Simulation summary

r²SCAN predicts that tetragonal Li2Ba2O3 in I4/mmm, tetragonal has a D_calc of 4.63 g/cm3, an E_hull (compound itself excluded from the hull) of 204 meV per atom and an E_coh per atom of 4.47 eV per atom.
r²SCAN+U predicts that monoclinic FeZrO4 in P21/c, monoclinic has a D_calc of 5.33 g/cm3 and an E_hull (compound itself excluded from the hull) of 98 meV per atom.
r²SCAN+rVV10 predicts that monoclinic MoO2Cl in Cm, monoclinic has a D_calc of 4.08 g/cm3, an E_hull (compound itself excluded from the hull) of 156 meV per atom, an E_coh per atom of 4.94 eV per atom and a total density of states (TDOS) at EF of 0.29 per eV per atom.
r²SCAN predicts that rhombohedral Mo4Si in R32, rhombohedral has a D_calc of 9.22 g/cm3, an E_hull (compound itself excluded from the hull) of 35 meV per atom, an E_coh per atom of 5.67 eV per atom and a total density of states (TDOS) at EF of 0.51 per eV per atom.
r²SCAN gives SrSiB2O6 in P212121 a D_calc of 3.65 g/cm3 and an E_coh per atom of 6.52 eV per atom.
r²SCAN gives orthorhombic SrMo2O5 in Pmma, orthorhombic a D_calc of 6.33 g/cm3, an E_hull (compound itself excluded from the hull) of 80 meV per atom, an E_coh per atom of 5.83 eV per atom and a total density of states (TDOS) at EF of 0.16 per eV per atom.
r²SCAN+rVV10 predicts that TeO2 in P21/c has a D_calc of 5.70 g/cm3 and an E_coh per atom of 3.81 eV per atom. In experiments on TeO2 (P41212), the cohesive energy is 241.8 kcal/mol. In experiments on TeO2 (tetragonal 422, P41212), the density is 5990 kg/m³.
r²SCAN gives orthorhombic SrNi2C2 in Cmmm, orthorhombic a D_calc of 4.87 g/cm3, an E_hull (compound itself excluded from the hull) of 170 meV per atom, an E_coh per atom of 5.25 eV per atom and a total density of states (TDOS) at EF of 0.23 per eV per atom.
r²SCAN gives rhombohedral Ti17MnO3 in R3m, rhombohedral a D_calc of 4.79 g/cm3, an E_hull (compound itself excluded from the hull) of 51 meV per atom, an E_coh per atom of 5.20 eV per atom and a total density of states (TDOS) at EF of 0.51 per eV per atom.
r²SCAN+rVV10 predicts that BiP2O6F in P21/c has a D_calc of 4.89 g/cm3, an E_hull (compound itself excluded from the hull) of -8 meV per atom and an E_coh per atom of 5.04 eV per atom.
r²SCAN+U gives tetragonal NiTeO4 in I41md, tetragonal a D_calc of 6.33 g/cm3 and an E_hull (compound itself excluded from the hull) of 35 meV per atom.
r²SCAN gives rhombohedral AlV8N9 in R-3m, rhombohedral a D_calc of 6.12 g/cm3, an E_hull (compound itself excluded from the hull) of 39 meV per atom, an E_coh per atom of 6.02 eV per atom and a total density of states (TDOS) at EF of 0.08 per eV per atom.
r²SCAN+rVV10 predicts that Ni3In2Bi5 in P-3m1 has a D_calc of 9.45 g/cm3, an E_hull (compound itself excluded from the hull) of 58 meV per atom, an E_coh per atom of 3.31 eV per atom and a total density of states (TDOS) at EF of 0.51 per eV per atom.
r²SCAN+rVV10 predicts that orthorhombic Al2TiS4 in Pnma, orthorhombic has a D_calc of 2.96 g/cm3, an E_hull (compound itself excluded from the hull) of 88 meV per atom and an E_coh per atom of 4.83 eV per atom.
r²SCAN gives VMo2N4 in P21212 a D_calc of 6.81 g/cm3 and an E_coh per atom of 5.78 eV per atom.
r²SCAN predicts that triclinic Ba2V2Se5 in P-1, triclinic has a D_calc of 4.81 g/cm3, an E_hull (compound itself excluded from the hull) of 122 meV per atom and an E_coh per atom of 4.39 eV per atom.
r²SCAN gives monoclinic YRuVO6 in P2/c, monoclinic a D_calc of 5.48 g/cm3, an E_hull (compound itself excluded from the hull) of 76 meV per atom, an E_coh per atom of 6.09 eV per atom and a total density of states (TDOS) at EF of 0.15 per eV per atom.
r²SCAN gives CaPtOF2 in Pmn21 a D_calc of 7.24 g/cm3, an E_hull (compound itself excluded from the hull) of 92 meV per atom, an E_coh per atom of 5.13 eV per atom and a total density of states (TDOS) at EF of 0.03 per eV per atom.
r²SCAN gives trigonal Co2AlSi2 in P-3m1, trigonal a D_calc of 5.55 g/cm3, an E_hull (compound itself excluded from the hull) of 31 meV per atom, an E_coh per atom of 4.93 eV per atom and a total density of states (TDOS) at EF of 0.28 per eV per atom.
r²SCAN gives hexagonal NiS in P63/mmc, hexagonal a D_calc of 5.37 g/cm3, an E_hull (compound itself excluded from the hull) of 19 meV per atom and an E_coh per atom of 4.27 eV per atom. As measured, NiS (millerite, R3m) has a density of 5.3 g/cm³. As measured, NiS (phase not stated) has a cohesive energy of 797 kJ/mol, or 4.13 eV per atom (heats of formation).
r²SCAN gives monoclinic ZnGa2SnN4 in Pc, monoclinic a D_calc of 6.37 g/cm3, an E_hull (compound itself excluded from the hull) of 5 meV per atom and an E_coh per atom of 4.06 eV per atom.
r²SCAN predicts that Sc2TcO5 in C2/c has a D_calc of 4.96 g/cm3, an E_hull (compound itself excluded from the hull) of 62 meV per atom and an E_coh per atom of 6.54 eV per atom.
r²SCAN predicts that cubic Nb6BiSb in Pm-3, cubic has a D_calc of 9.81 g/cm3, an E_hull (compound itself excluded from the hull) of 2 meV per atom, an E_coh per atom of 5.63 eV per atom and a total density of states (TDOS) at EF of 0.32 per eV per atom.
r²SCAN gives trigonal YCuS2 in P3m1, trigonal a D_calc of 4.44 g/cm3, an E_hull (compound itself excluded from the hull) of 5 meV per atom and an E_coh per atom of 5.08 eV per atom.
r²SCAN+rVV10 gives CaV2O6 in Cmce a D_calc of 3.09 g/cm3, an E_hull (compound itself excluded from the hull) of 10 meV per atom and an E_coh per atom of 6.06 eV per atom.
r²SCAN predicts that monoclinic CoAl3 in C2/m, monoclinic (non-spin-polarized) has a D_calc of 4.07 g/cm3, an E_coh per atom of 4.24 eV per atom and a total density of states (TDOS) at EF of 0.239 per eV per atom.
r²SCAN gives monoclinic Co3C2 in C2/m, monoclinic a D_calc of 6.73 g/cm3, an E_hull (compound itself excluded from the hull) of 79 meV per atom, an E_coh per atom of 5.80 eV per atom and a total density of states (TDOS) at EF of 0.46 per eV per atom.
r²SCAN predicts that cubic Mn3CoGe in P213, cubic has a D_calc of 7.35 g/cm3, an E_hull (compound itself excluded from the hull) of 65 meV per atom, an E_coh per atom of 3.81 eV per atom and a total density of states (TDOS) at EF of 0.46 per eV per atom.
r²SCAN gives monoclinic CaCeMnFeO6 in P21, monoclinic a D_calc of 5.72 g/cm3, an E_coh per atom of 5.82 eV per atom and a total density of states (TDOS) at EF of 0.551 per eV per atom.
r²SCAN predicts that cubic KLaRuH6 in F-43m, cubic has a D_calc of 4.42 g/cm3, an E_hull (compound itself excluded from the hull) of -61 meV per atom and an E_coh per atom of 3.33 eV per atom.
r²SCAN gives Cu6Sn in P3 a D_calc of 8.08 g/cm3, an E_hull (compound itself excluded from the hull) of 32 meV per atom, an E_coh per atom of 3.77 eV per atom and a total density of states (TDOS) at EF of 0.28 per eV per atom.
r²SCAN+rVV10 predicts that tetragonal Ag2Zn3SiAs4 in I-42m, tetragonal has a D_calc of 6.06 g/cm3, an E_hull (compound itself excluded from the hull) of 215 meV per atom, an E_coh per atom of 2.82 eV per atom and a total density of states (TDOS) at EF of 0.03 per eV per atom.